Simulation summary

* amorphous HfO₂ with 6.7×10¹⁴ OH/cm², reaction O-[C3H7Cl2Si]* + HfCl4 → O-HfCl3* + [C3H7Cl2Si]Cl* at a full inhibitor layer of trichloro(propyl)silane (bound by Si(nPr)Cl3 + H* → SiC3H7Cl2* + HCl; 2.5 per nm²), less one molecule per cell,, 1.19 nm² supercell: rev-vdW-DF2//r²SCAN+rVV10 (remark: not checked against measurements; an unconfirmed saddle; one patch of a glass that a learned potential made) transition-state energy (relative to the separated reactants) -0.22 eV, activation barrier (from the adsorbed state) 1.27 eV